Computed values

## 1T-palladium ditelluride, -0.75% [0001] uniaxial strain
AM05 results
remark: doubtful: the differences between the cells may be largely numerical noise or rounding
lowest optical phonon at the zone centre (negative if imaginary): 76.50 cm⁻¹

## In4Cu3 [Cmmm], fixed Rh3In4 cell
r2SCAN results
density of states within about 0.2 eV of the Fermi level: 0.310 states/eV per atom

## ordered In0.75Al0.25As0.5Sb0.5 [Pmm2], +3% [010] uniaxial strain
PBEsol results
volume: 30.2 Å³ per atom

## ordered SrScIn0.75Ga0.25 [I4mm], +1% [110] uniaxial strain
PET-OMat-S (machine-learned potential) results
remark: without LO-TO splitting
top optical phonon: 211 cm⁻¹

## LaZr2Zn [P4/mmm]
AM05 results
density of states within about 0.2 eV of the Fermi level: 0.663 states/eV per atom
mean Fermi velocity: 3.282 10⁵ m/s

## ordered AgBr0.2I0.8 [I4/mmm], -1% biaxial strain parallel to (110)
AM05 results
volume: 26.7 Å³ per atom

## AlLuCl6 [C2]
GAM results
remark: doubtful: it includes the strain energy of another functional's geometry
energy of formation: -1.65 eV per atom

## SnZr3 [Cmcm], fixed Ti3Sn cell
PBEsol results
remark: without LO-TO splitting
top optical phonon: 283 cm⁻¹

## Ga2Co2La [I4/mmm]
r2SCAN results
remark: without LO-TO splitting
top optical phonon: 286 cm⁻¹

## SnCa2Te3 [Immm], -1% [010] uniaxial strain
GLLB-SC results
calculated smallest direct gap: 1.969 eV

## Al5GaP5As [Cm], +2% biaxial strain parallel to (001)
r2SCAN results
static permittivity: 10.2

## NbLaBa2O6 [C2/m], -1% [100] uniaxial strain
HSE06 results
longest distance from La to its first shell of neighbours: 2.385 Å
mean transverse strain: 0.295 %